Simulation summary

optB88-vdW+U run on Ba3 Ca1 O9 Ru2 (space group P-3m1) finished: mean density of states in a window of roughly ±0.4 eV centred on E_F = 0.619 states/eV per atom
DFT-r2SCAN run on Ir3 Ru1 (space group C2/m) finished: mean density of states in a window of roughly ±0.4 eV centred on E_F = 0.873 states/eV per atom
DFT-HSE06 run on Mn1 P2 Ti6 (space group P31m) (remark: doubtful: the cell's symmetry or starting geometry may have kept it from a lower structure) finished: mean density of states in a window of roughly ±0.4 eV centred on E_F = 0.723 states/eV per atom
DFT-r2SCAN run on Rh3In (space group I4/mmm) finished: mean density of states in a window of roughly ±0.4 eV centred on E_F = 0.975 states/eV per atom
DFT-r2SCAN run on Mo1 Nb7 (space group P4/mmm), neutral Nb vacancy defect (VNb) (site 3 of 4), 32-atom supercell finished: mean density of states in a window of roughly ±0.4 eV centred on E_F = 1.174 states/eV per atom
DFT-r2SCAN run on Mg2 Pd1 Sr1 (space group Cmcm), Ba dopant on a Sr site (BaSr), substitution level 1/8 finished: mean density of states in a window of roughly ±0.4 eV centred on E_F = 0.532 states/eV per atom
SG4 run on Mo1 N6 W5 (space group P3m1) finished: mean density of states in a window of roughly ±0.4 eV centred on E_F = 0.670 states/eV per atom
MS-B86bl run on Mo1 Si2 Zr2 (space group P4/mbm), C dopant on a Si site (CSi), substitution level 1/12 finished: mean density of states in a window of roughly ±0.4 eV centred on E_F = 0.376 states/eV per atom
rVV10 run on As1 P1 (space group P2₁/m) finished: mean density of states in a window of roughly ±0.4 eV centred on E_F = 0.180 states/eV per atom
DFT-r2SCAN run on As4 La1 Y3 (space group Cmmm) finished: mean density of states in a window of roughly ±0.4 eV centred on E_F = 0.079 states/eV per atom
PBEsol+SOC run on 3R-LiTiS₂ finished: mean density of states in a window of roughly ±0.4 eV centred on E_F = 0.542 states/eV per atom
DFT-PBEsol run on Mo5 Ta2 W1 (space group Fmmm) finished: mean density of states in a window of roughly ±0.4 eV centred on E_F = 0.492 states/eV per atom